{"formula": "Pt2Cu", "sg": "P63/mmc", "case": "(0001) surface, 6.6 Å film", "xc": "DFT (r2SCAN)", "remark": "doubtful", "DOS within ~0.2 eV of E_F [states/eV per atom]": 1.137}
{"formula": "Al3CuNi2", "sg": "P4/mmm, #123", "case": "(110)-oriented surface, slab thickness = 8.2 Å", "xc": "mTASK", "remark": "doubtful", "DOS within ~0.2 eV of E_F [states/eV per atom]": 0.338}
{"formula": "MgSc2B6", "sg": "P6/mmm", "xc": "hybrid DFT (HSE06)", "DOS within ~0.2 eV of E_F [states/eV per atom]": 0.130}
{"formula": "Ni3P (trinickel phosphide)", "case": "(001)-oriented slab, with a thickness of about 10 Å", "xc": "DFT-PBEsol", "DOS within ~0.2 eV of E_F [states/eV per atom]": 0.610}
{"formula": "Au5Al", "sg": "P-62m", "case": "(10-10) surface, 4.3 Å film", "xc": "DFT (r2SCAN)", "remark": "doubtful", "DOS within ~0.2 eV of E_F [states/eV per atom]": 0.295}
{"formula": "Co4FeIr", "sg": "Pmmm, #47", "xc": "OFR2", "remark": "not the ground state", "DOS within ~0.2 eV of E_F [states/eV per atom]": 1.218, "DOS spin polarization near E_F [%]": -31.54, "maximum spin magnetic moment on a single atom [Bohr magnetons]": 2.647}
{"formula": "Au4BaLa", "sg": "P6/mmm, #191", "case": "(11-20)-oriented surface, slab thickness = 7.1 Å", "xc": "DFT (r2SCAN)", "remark": "doubtful", "DOS within ~0.2 eV of E_F [states/eV per atom]": 0.481}
{"formula": "Ir2Rh3", "sg": "P2_1/m, #11", "xc": "WC", "DOS within ~0.2 eV of E_F [states/eV per atom]": 1.140}
{"formula": "CoRhTiZn", "sg": "F-43m, #216", "case": "(110)-oriented surface, slab thickness = 8.3 Å", "xc": "OFR2", "DOS within ~0.2 eV of E_F [states/eV per atom]": 0.617}
{"formula": "Pt2PdSn6", "sg": "P-3m1", "xc": "DFT (r2SCAN)", "DOS within ~0.2 eV of E_F [states/eV per atom]": 0.307}
{"formula": "BaSr2Ga2Si2", "sg": "Immm", "case": "(100) surface, 10.4 Å film", "xc": "DFT-PBEsol", "DOS within ~0.2 eV of E_F [states/eV per atom]": 0.806}
{"formula": "MgMoTi2", "case": "(110)-oriented slab, ≈9-Å-thick layer with the outermost Mg substituted by Cd, indices in the ordered crystal's lattice basis", "xc": "DFT (LDA)", "DOS within ~0.2 eV of E_F [states/eV per atom]": 1.237}
{"formula": "In4Pd", "sg": "P4/nbm, #125", "xc": "EV93", "DOS within ~0.2 eV of E_F [states/eV per atom]": 0.392}
{"formula": "AlCoU", "sg": "P-62m, #189", "xc": "DFT-PBEsol", "remark": "doubtful", "DOS within ~0.2 eV of E_F [states/eV per atom]": 1.439}
{"formula": "Ti3Nb", "sg": "Amm2", "case": "(010) surface, 4.7 Å film", "xc": "vdW-DF-cx", "DOS within ~0.2 eV of E_F [states/eV per atom]": 1.681}
{"formula": "CrMoW", "sg": "P3m1, #156", "case": "(11-20)-oriented surface, slab thickness = 4.3 Å", "xc": "DFT-PBEsol", "remark": "doubtful", "DOS within ~0.2 eV of E_F [states/eV per atom]": 1.235}